compound	symmetry	case	method	remark	result
isolated Mo adatom at the A step of stepped Pd(111) (square microfacet)	-	-	transition-state theory on PBEsol	the same calculation in r2SCAN+rVV10 missed its lab check on barriers; the adatom is metastable, as it's lower once it enters or rearranges the surface; functionals disagree on its spin; the prefactor is assumed, and may be tenfold off	interlayer mass-transport rate per path, exchange mechanism, downward, at 25 °C 4.4e+07 s⁻¹; interlayer mass-transport rate per path, exchange mechanism, downward, at 100 °C 4.4e+08 s⁻¹; interlayer mass-transport rate per path, exchange mechanism, downward, at 250 °C 6.2e+09 s⁻¹; interlayer mass-transport rate per path, exchange mechanism, downward, at 400 °C 2.7e+10 s⁻¹
zinc-blende GaAs	F-43m	C on As's site next to S on As's site, charge 0, Cs symmetry, local vibrational mode: the 2nd highest of 3	r2SCAN	-	harmonic vibrational frequency shift on substituting ¹³C for the defect's ¹²C -20.9 1/cm